DFT results

In_Al substitution at the CSL Σ5 (310)[001] symmetric tilt boundary in θ CuAl2, solute swapped for an Al atom 2.2 Å from the plane of the boundary, one per 0.91 nm² of boundary area by DFT (r2SCAN) (remark: not checked against measurements) → impurity segregation energy with respect to a substitutional lattice site in bulk CuAl2 (negative if bound) -0.07 eV